Computed values

r2SCAN+D3(BJ) predicts that the (010) facet of Nb2O5 (Pmmn) (12.9 Å film) has a surface formation energy of 0.9 J/m2.
DFT-PBE predicts that C substituting for N (site 3 of 4) in alpha-Si3N4 (P31c) (1 in 16) has an a-axis lattice constant of 7.824 Å, a cell parameter along the c axis of 5.692 Å, a ⟨dNN⟩ (dopant site, 3-fold coordination) of 1.816 Å and a volume change per atom of 1.319 %.
PET-OMAD-S (machine-learned potential) gives the (11-20) facet of CaAl2PbSi (P3m1) (6.5 Å film) a surface formation energy of 0.7 J/m2.
DFT-PBE gives Nb2CO (R-3m) an a-axis lattice constant of 3.182 Å, a cell parameter along the c axis of 15.84 Å, a mass density of 7.671 g/cm^3, an average nearest-neighbor distance of 2.209 Å and a shortest interatomic distance d_min of 2.150 Å.
DFT-PBEsol gives Pd3PtHg2Te6 (C2/m) a mass density of 9.707 g/cm^3, an average nearest-neighbor distance of 2.669 Å, an a-axis lattice constant of 13.70 Å, a lattice parameter b of 7.902 Å, a cell parameter along the c axis of 5.312 Å and an angle β between the conventional lattice vectors a and c of 90.48 °.
SevenNet-l3i5 (machine-learned potential) predicts that HfZrGe4Si2O16 (C2/m) has a volume per atom of 10 Å^3/atom.
DFT (r2SCAN) gives Hf_Ti in a sheet of TiSe2 (1 in 12) an ionisation energy of 5.4 eV.
DFT (r2SCAN) predicts that the (001) facet of Co2GeSi (P21) (17.9 Å film) has an electron work function of 4.6 eV.
WC gives SrBa2F6 (P-3m1) (remark: doubtful: it includes the strain energy of another functional's geometry) a formation enthalpy of -3.9 eV/atom.
DFT-PBE gives Vac_C^0 (next to 3 Nb and 3 Ta) in Ta3NbC4 (R-3m) (32-atom cell, from the pure elements) a formation energy E_f of 0.4 eV.
r2SCAN+rVV10 predicts that an isolated sheet of WMoO6 (Pmc21) (2 layers) (remark: doubtful) has an ionisation energy of 9.2 eV.
WC gives the (11-20) facet of ZrWC2 (P-6m2) (9.1 Å film) (remark: doubtful: it includes the strain energy of another functional's geometry) a surface formation energy of 2.8 J/m2.